DFT results

HSE06+D3 gives As4Te3S3 (Pmc21) a calculated E_gap of 0.39 eV.

hybrid DFT (HSE06) predicts that Ge3SbTe6 (P2_1/m, #11) has a calculated E_gap of 0.00 eV.

DD-RSH-CAM with spin-orbit coupling predicts that SrAlGeF (P3m1, #156) has a calculated E_gap of 1.14 eV.

DFT (r2SCAN) gives CaLu2O4 (Pnma) a calculated E_gap of 4.05 eV.